DFT results

Co in place of one Ir atom in the top plane of the Ir(100) surface; rev-vdW-DF2 (remark: the real surface reconstructs, unlike this one); perpendicular height of cobalt measured from the outermost atoms of the clean surface -0.08 Å; Co displacement from the ideal lattice site 0.08 Å; d_min(Co–Ir) 2.58 Å; Bader net atomic charge Q(Co) 0.36 e; change in the slab's magnetic moment 1.3 μB; maximum host-atom displacement 0.02 Å